crystal  symmetry  case  theory  remark  result
Al₃RhRu₃Ti  P4mm  Hf-for-Ti substitution, 1 in 4  r2SCAN  -  a-axis lattice constant 3.031 angstrom; c-axis lattice parameter 11.99 angstrom; ⟨d⟩ from the doped site to its 14 NNs 2.832 angstrom; ΔV_atom/V_atom 1.260 %
I  Cmcm  substitutional Te (site 2 of 2), 1 in 32  r2SCAN+D3(BJ)  -  a-axis lattice constant 7.238 angstrom; unit cell dimension b 5.030 angstrom; c-axis lattice parameter 9.413 angstrom; ⟨d⟩ from the doped site to its 2 NNs 2.736 angstrom; ΔV_atom/V_atom 0.003 %
VMnMgP₂O₈F₂  P1̄  -  CAM-B3LYP  -  calculated gap between the highest occupied and lowest unoccupied levels 3.949 eV; maximum spin magnetic moment on a single atom 3.588 μB
Al₃MoW₂N₆  P3m1  Ru-for-Mo substitution, 1 in 4  r2SCAN  -  a-axis lattice constant 3.014 angstrom; c-axis lattice parameter 16.96 angstrom; ⟨d⟩ from the doped site to its 4 NNs 2.077 angstrom; ΔV_atom/V_atom -0.093 %
Mo₃Ti₅C₂N₂  C2  neutral vacancy on the Ti sublattice (site 1 of 4), 36-atom cell  r2SCAN  -  average outward relaxation of the first-neighbor shell around the defect -0.035 angstrom; maximum host-atom displacement 0.147 angstrom
Al₃MnSc₃Si₂  P6̄2m  (101̄0) slab, 5.7 Å film  PBEsol  not the ground state  near-Fermi-level density of states (DOS, window half-width ≈ 0.2 eV) 0.680 states/eV per atom; spin polarization around the Fermi energy -31.83 %; maximum spin magnetic moment on a single atom 1.500 μB
SnGe3  Pmm2  (010) surface, 13.7 Å film, hydrogen-capped  HSE06  doubtful: it includes the strain energy of another functional's geometry  excess energy per unit surface area vs. the bulk and free H₂ molecules 0.303 J/m^2
Si₇C₄Ge₃  R3  neutral vacancy on the Si sublattice (next to 1 C), 42-atom cell  HSE06  -  calculated largest energy gap near the Fermi level 0.592 eV; calculated gap between the highest occupied and lowest unoccupied levels 0.592 eV
Ir₂SbAsTe₂  P2₁  -  LAK  doubtful: it includes the strain energy of another functional's geometry  E_mix (ref. IrAsTe and IrSbTe, both Pca21) 24.25 meV atom⁻¹
Rb₄O₈ICl₃  Imm2  -  MACE-MPA-0 (machine-learned potential)  -  GH 8.66 GPa; E_VRH 22.20 GPa; maximum phonon frequency at Γ (simulation cell) 791.0 cm^-1; E_mix (ref. RbO₂Cl and RbO₂I, both Cmcm) 17.04 meV atom⁻¹; Poisson's ratio νH in the Hill approximation 0.282; longitudinal wave velocity of the polycrystalline aggregate 2.955 km/s
Sc₆Te₂Se  C2/m  neutral vacancy on the Sc sublattice (next to 2 Se), 27-atom cell, from the pure elements  r2SCAN+SOC  doubtful: it includes the strain energy of another functional's geometry  formation energy 0.67 eV
AgSr₄  Fmmm  -  PBEsol  -  θD from elastic constants 158.1 K
La3Zn8In3  C2/m  Ga substituting for In (8-fold site), 1 in 6  BEEF-vdW  doubtful: it includes the strain energy of another functional's geometry  energy of substitution -0.14 eV
BaUTe4  C2/m  (100) surface, 12.3 Å film  r2SCAN  -  calculated band gap 0.00 eV
AlInSe₃  Cmc2₁  -  rev-vdW-DF2  -  bulk modulus B 33 GPa
YScPt  P31m  -  HSE06  -  near-Fermi-level density of states (DOS, window half-width ≈ 0.4 eV) 0.749 states/eV per atom
Al2PAs  R-3m  -  PBEsol  -  E_f -0.30 eV atom⁻¹
W₅As₄  I4/m  (110) slab, 20.3 Å film  PBEsol  -  calculated band gap 0.00 eV
MgSn4ZnO6  Cm  -  HSE06+D3  -  effective mass of electrons 0.53 mₑ
AlTi₃N₂  P6₃/mmc  Mo-for-Ti substitution (6-fold site), 1 in 24  HSE06  -  energy of substitution 3.23 eV
MgYAl  P63/mmc  (10-10) surface, 13.1 Å film  HSE06  doubtful: it includes the strain energy of another functional's geometry  specific surface energy 1.52 J/m^2
WVGe₄  C2/m  (110) slab, 9.1 Å film  r2SCAN  -  mean nearest-neighbour (NN) spacing 2.607 angstrom; slab thickness between the outermost nuclei 8.106 angstrom; minimum atomic pair distance r_min 2.560 angstrom
Fe₃CrV₄  P4/mmm  neutral vacancy on the Fe sublattice (8-fold site), 32-atom cell  r2SCAN  doubtful  near-Fermi-level density of states (DOS, window half-width ≈ 0.4 eV) 0.787 states/eV per atom; spin polarization around the Fermi energy 9.67 %; total magnetization of the cell 4.421 μB; maximum spin magnetic moment on a single atom 1.886 μB
Al₆Te₅Se  -  2D slab  HSE06@PBE  doubtful  electron affinity (EA) 2.99 eV